Simulation summary

formula  space group  system  theory  result
MoB  I41/amd  +2% uniaxial strain along [100]  PBEsol  average DOS within approximately ±0.2 eV of the Fermi level 0.342 states/eV per atom; strain energy Es 5.712 meV per atom; axial stress under uniaxial loading (tensile positive) 8.829 GPa
TiCoNiAl  P4mm, no. 99  -  r2SCAN  average DOS within approximately ±0.2 eV of the Fermi level 0.886 states/eV per atom; ⟨vF⟩ 2.750 10⁵ m/s
Pt₃NiAl₄  R3, no. 146  +1% biaxial strain in the (0001) plane, other dimensions held  PBE  average DOS within approximately ±0.2 eV of the Fermi level 0.200 states/eV per atom
IrNi₃Ge₂Si₂  Pm, no. 6  +4.5% biaxial strain in the (100) plane  PBEsol  average DOS within approximately ±0.2 eV of the Fermi level 0.385 states/eV per atom; strain energy Es 35.12 meV per atom; mean in-plane stress σ∥ (positive = tensile) 8.570 GPa